## amorphous In-Zn-O with In:Zn = 1:2, O atom (bonded to 4 Zn at 1.95 to 2.06 Å), defect-free, melt-quenched sample 5
r²SCAN with semicore states results
remark: such values missed their lab check; a learned potential made the glass
quadrupole coupling C_Q of ¹⁷O: -2.10 MHz

## amorphous In-Ga oxide (In:Ga = 3:1), O atom (bonded to 4 In at 2.15 to 2.33 Å), defect-free, quenched sample 7
LAK on r²SCAN geometries results
remark: such values missed their lab check; a learned potential made the glass; the sign means little, as η is near 1
quadrupole coupling C_Q of ¹⁷O: 1.57 MHz

## amorphous In-Ga-Zn oxide (In:Ga:Zn = 1:3:2), O atom (bonded to 2 Ga and 2 Zn; 2.78 Å from the defect) at interstitial H (charge +1; as a hydroxyl; nearest metals Zn at 2.3 Å, Ga at 2.3 Å, Zn at 2.8 Å, Ga at 2.9 Å and Ga at 3.0 Å)
LAK on r²SCAN geometries results
remark: such values missed their lab check; a learned potential made the glass; includes a lasting rearrangement of the glass
quadrupole coupling C_Q of ¹⁷O: -2.03 MHz

## a-InGaZnO (In:Ga:Zn = 2:1:2), O atom (bonded to 1 Ga and 2 Zn; 2.95 Å from the defect) at two interstitial H from a split H2 (charge 0; as one H on metal and a hydroxyl; the metals nearest to either H are In at 1.9 Å, Zn at 2.4 Å, Zn at 2.4 Å, Zn at 2.5 Å and Zn at 2.5 Å)
LAK on r²SCAN geometries results
remark: such values missed their lab check; a learned potential made the glass
quadrupole coupling C_Q of ¹⁷O: -2.93 MHz

## a-InGaZnO (In:Ga:Zn = 4:2:3), O atom (neighbours In at 2.11 Å (which has 5 O), In at 2.11 Å (5 O), In at 2.12 Å (5 O); 2.59 Å from the defect) at an O vacancy (charge +2; the missing O was bonded to 4 In; nearest metals In at 2.3 Å, In at 2.5 Å, In at 2.6 Å, Zn at 3.2 Å and In at 3.4 Å)
r2SCAN meta-GGA results
remark: such values missed their lab check; a learned potential made the glass
quadrupole coupling C_Q of ¹⁷O: 5.60 MHz
field-gradient asymmetry η: 0.37

## amorphous In-Ga-O with In:Ga = 2:1, O atom (bonded to 3 In and 1 Ga; 2.56 Å from the defect) at an O vacancy holding one H (charge -1; as H on metal; the missing O was bonded to 1 In and 2 Ga; nearest metals Ga at 1.7 Å, Ga at 1.9 Å, In at 1.9 Å, In at 3.2 Å and In at 3.3 Å)
LAK on r²SCAN geometries results
remark: such values missed their lab check; a learned potential made the glass; it may ionize in a larger cell; metals trap two of the electrons, and in HSE06 such forms are almost never as stable as charge +1
quadrupole coupling C_Q of ¹⁷O: 1.81 MHz

## a-InGaZnO (In:Ga:Zn = 3:1:2), O atom (bonded to 3 In and 1 Zn; 3.09 Å from the defect) at interstitial H (charge -1; as H on metal; nearest metals Zn at 1.6 Å, Zn at 1.8 Å, Zn at 3.0 Å, Zn at 3.6 Å and Ga at 3.7 Å)
LAK on r²SCAN geometries results
remark: such values missed their lab check; a learned potential made the glass; usually not the lowest form at this charge; includes a lasting rearrangement of the glass
quadrupole coupling C_Q of ¹⁷O: -2.07 MHz

## amorphous Ga-Zn oxide (Ga:Zn = 1:1), O atom (of a hydroxyl; neighbours Ga at 1.85 Å (which has 4 O), Zn at 1.97 Å (4 O); H at 0.971 Å; 0.97 Å from the defect) at interstitial H (charge +1; as a hydroxyl; nearest metals Ga at 2.4 Å, Zn at 2.6 Å, Ga at 2.7 Å, Zn at 2.9 Å and Ga at 3.1 Å)
LAK on r²SCAN geometries results
remark: such values missed their lab check; a learned potential made the glass
quadrupole coupling C_Q of ¹⁷O: 6.74 MHz
field-gradient asymmetry η: 0.89

## a-InGaZnO (In:Ga:Zn = 10:1:1), O atom (bonded to 4 In; 2.84 Å from the defect) at interstitial H (charge -1; as a hydroxyl; nearest metals In at 2.6 Å, In at 2.6 Å, In at 2.8 Å, In at 2.9 Å and Zn at 2.9 Å)
r2SCAN meta-GGA results
remark: such values missed their lab check; a learned potential made the glass; metals trap two of the electrons, and in HSE06 such forms are almost never as stable as charge +1; includes a lasting rearrangement of the glass
quadrupole coupling C_Q of ¹⁷O: 2.17 MHz
field-gradient asymmetry η: 0.05

## amorphous Ga-Zn-O with Ga:Zn = 1:2, O atom (bonded to 2 Ga and 2 Zn at 1.89 to 2.27 Å), defect-free, melt-quenched sample 3
LAK on r²SCAN geometries results
remark: such values missed their lab check; a learned potential made the glass
quadrupole coupling C_Q of ¹⁷O: -2.57 MHz

## a-InGaZnO (In:Ga:Zn = 2:3:1), O atom (of a hydroxyl; neighbours Ga at 2.01 Å (which has 5 O), In at 2.18 Å (6 O), In at 2.38 Å (6 O); H at 0.972 Å; 0.97 Å from the defect) at interstitial H (charge +1; as a hydroxyl; nearest metals Ga at 2.5 Å, In at 2.6 Å, In at 2.8 Å, In at 2.8 Å and In at 3.1 Å)
LAK on r²SCAN geometries results
remark: such values missed their lab check; a learned potential made the glass; the sign means little, as η is near 1
quadrupole coupling C_Q of ¹⁷O: -6.52 MHz
field-gradient asymmetry η: 0.84

## amorphous In-Ga oxide (In:Ga = 1:1), O atom (bonded to 1 In and 2 Ga; 3.58 Å from the defect) at an O vacancy holding two H (charge +2; as one H on metal and a hydroxyl; the missing O was bonded to 3 In and 1 Ga; nearest metals In at 2.0 Å, In at 2.2 Å, Ga at 2.4 Å, In at 2.8 Å and In at 3.8 Å)
HSE06 on r²SCAN geometries results
remark: such values missed their lab check; a learned potential made the glass
quadrupole coupling C_Q of ¹⁷O: 5.20 MHz

## a-InGaZnO (In:Ga:Zn = 1:4:1), O atom (bonded to 2 In, 1 Ga and 1 Zn; 3.15 Å from the defect) at interstitial H (charge -1; as a hydroxyl; nearest metals Ga at 2.4 Å, Ga at 2.6 Å, Zn at 2.7 Å, Ga at 2.8 Å and In at 3.0 Å)
LAK on r²SCAN geometries results
remark: such values missed their lab check; a learned potential made the glass; it may ionize in a larger cell; metals trap two of the electrons, and in HSE06 such forms are almost never as stable as charge +1
quadrupole coupling C_Q of ¹⁷O: -3.14 MHz

## amorphous In-Ga-Zn oxide (In:Ga:Zn = 2:1:3), O atom (bonded to 3 In and 1 Zn; 3.31 Å from the defect) at an O vacancy (charge 0; the missing O was bonded to 3 In and 1 Zn; nearest metals In at 1.7 Å, Zn at 1.9 Å, In at 2.5 Å, In at 2.6 Å and In at 3.2 Å)
HSE06 on r²SCAN geometries results
remark: such values missed their lab check; a learned potential made the glass; includes a lasting rearrangement of the glass
quadrupole coupling C_Q of ¹⁷O: 1.52 MHz

## a-InGaZnO (In:Ga:Zn = 1:1:2), O atom (bonded to 1 In, 1 Ga and 1 Zn; 2.68 Å from the defect) at interstitial H (charge -1; as a hydroxyl; nearest metals Zn at 2.4 Å, Zn at 2.5 Å, Zn at 2.6 Å, Zn at 2.7 Å and In at 2.8 Å)
LAK on r²SCAN geometries results
remark: such values missed their lab check; a learned potential made the glass; it may ionize in a larger cell; metals trap two of the electrons, and in HSE06 such forms are almost never as stable as charge +1
quadrupole coupling C_Q of ¹⁷O: -4.91 MHz

## amorphous Ga-Zn-O with Ga:Zn = 2:1, O atom (bonded to 2 Ga and 1 Zn; 2.47 Å from the defect) at an O vacancy with two H 3.4 and 5.8 Å away (charge +2; as one H on metal and a hydroxyl; the missing O was bonded to 2 Ga and 1 Zn; the metals nearest to the vacant site are Ga at 1.7 Å, Ga at 2.0 Å, Zn at 2.2 Å, Ga at 3.3 Å and Zn at 3.4 Å)
LAK on r²SCAN geometries results
remark: such values missed their lab check; a learned potential made the glass; includes a lasting rearrangement of the glass
quadrupole coupling C_Q of ¹⁷O: 3.49 MHz